PW91 gives Y2PtZn (P4/mmm) a density of states within about 0.2 eV of the Fermi energy of 0.596 states/eV per atom and a mean magnitude of the group velocity on the Fermi surface of 4.568 10⁵ m/s.
LDA predicts that rock-salt HfN (Fm-3m) has a density of states within about 0.2 eV of the Fermi energy of 0.293 states/eV per atom, a mean magnitude of the group velocity on the Fermi surface of 11.27 10⁵ m/s, a G_VRH of 177.7 GPa, a VRH-averaged elastic modulus E of 447.5 GPa, an elastic tensor component C11 of 690.2 GPa and an elastic tensor component C12 of 119.6 GPa. In the lab, it shows a shear modulus of 141 GPa (isotropic average), a Young's modulus of 530 GPa (fcc), a C11 of 679 GPa (rock salt) and a C12 of 119 GPa (rock salt).
vdW-DF-cx predicts that Ni3ISn2N (R3m) has a density of states within about 0.2 eV of the Fermi energy of 0.467 states/eV per atom.
PBE predicts that Mn3ZnN (Pm-3m) (-3% biaxial strain in the (001) plane) has a density of states within about 0.2 eV of the Fermi energy of 0.793 states/eV per atom, a spin polarisation near the Fermi level of -15.75 % and a highest spin moment of any atom of 1.429 Bohr magnetons. In experiments on unstrained Mn3ZnN (cubic, Pm-3m), the ordered moment is 0.617 μB (for Mn, 4.2 K, Mn I site).
r2SCAN predicts that orthorhombic PtSi (Pnma) (-3.6% biaxial strain in the (001) plane) (remark: doubtful: the k-mesh, or the interpolation on it, may be too coarse) has a density of states within about 0.2 eV of the Fermi energy of 0.227 states/eV per atom.
PBE predicts that Hf3P2S3 (P-62m) has a density of states within about 0.2 eV of the Fermi energy of 0.144 states/eV per atom.
PBE gives Ru3Ir (Pmm2) (+3% biaxial strain in the (001) plane) a density of states within about 0.2 eV of the Fermi energy of 0.931 states/eV per atom, a ΔE vs. the undeformed cell of 48.39 meV/atom and a mean in-plane normal stress in the tension-positive convention of 17.64 GPa.
r2SCAN predicts that L12 ZrIr3 (Pm-3m) has a density of states within about 0.2 eV of the Fermi energy of 0.640 states/eV per atom, a mean magnitude of the group velocity on the Fermi surface of 5.284 10⁵ m/s, a G_VRH of 164.5 GPa, a VRH-averaged elastic modulus E of 415.1 GPa, an elastic tensor component C11 of 440.2 GPa and an elastic tensor component C12 of 216.2 GPa.
PBEsol gives Cs2AuInCl6 (P4/mmm) (remark: doubtful) a density of states within about 0.2 eV of the Fermi energy of 0.087 states/eV per atom.
LDA gives CaPd2As2 (I4/mmm) a density of states within about 0.2 eV of the Fermi energy of 0.360 states/eV per atom.
LDA predicts that Pt2AuAg (P2/m) has a density of states within about 0.2 eV of the Fermi energy of 0.472 states/eV per atom.
r2SCAN predicts that NbSiCSn (Pmm2) has a density of states within about 0.2 eV of the Fermi energy of 0.584 states/eV per atom and a mean magnitude of the group velocity on the Fermi surface of 3.398 10⁵ m/s.
PBEsol gives rock-salt InSe a density of states within about 0.2 eV of the Fermi energy of 0.482 states/eV per atom.
RPBE predicts that Co2RuSi (Fm-3m) has a density of states within about 0.2 eV of the Fermi energy of 1.022 states/eV per atom, a mean magnitude of the group velocity on the Fermi surface of 2.871 10⁵ m/s, a spin polarisation near the Fermi level of -48.56 % and a highest spin moment of any atom of 1.458 Bohr magnetons.
PBE gives ordered Ta0.5Nb0.5 (P21/m) a density of states within about 0.2 eV of the Fermi energy of 1.395 states/eV per atom and a mean magnitude of the group velocity on the Fermi surface of 4.079 10⁵ m/s.
PBEsol predicts that Ba2TiMoO6 (P4/mmm) (-3.6% uniaxial strain along [110], other dimensions held) has a density of states within about 0.2 eV of the Fermi energy of 0.227 states/eV per atom and a uniaxial tensile stress (negative in compression) of -13.73 GPa.
PBEsol predicts that ordered Sn0.375Si0.625 (R3m) (remark: doubtful) has a density of states within about 0.2 eV of the Fermi energy of 0.041 states/eV per atom.
LDA predicts that PbGe (F-43m) has a density of states within about 0.2 eV of the Fermi energy of 0.116 states/eV per atom.
SCAN predicts that PdIrGe (P63/mmc) (at 8 GPa) has a density of states within about 0.2 eV of the Fermi energy of 0.494 states/eV per atom.
PBE gives TiIrO3 (R3) a density of states within about 0.2 eV of the Fermi energy of 0.907 states/eV per atom and a highest spin moment of any atom of 0.252 Bohr magnetons.
PBEsol predicts that BaSrHgBi2 (P3m1) (remark: doubtful) has a density of states within about 0.2 eV of the Fermi energy of 0.170 states/eV per atom.
SCAN gives Au2HgInSn (P-6m2) a density of states within about 0.2 eV of the Fermi energy of 0.335 states/eV per atom.
WC predicts that Cr2HfTiN4 (P2/m) (+1.2% shear strain between [100] and [010]) has a density of states within about 0.2 eV of the Fermi energy of 0.257 states/eV per atom, a spin polarisation near the Fermi level of -68.45 % and a highest spin moment of any atom of 2.178 Bohr magnetons.
PBE predicts that Pd2TiNiGe2 (P-6m2) has a density of states within about 0.2 eV of the Fermi energy of 0.703 states/eV per atom.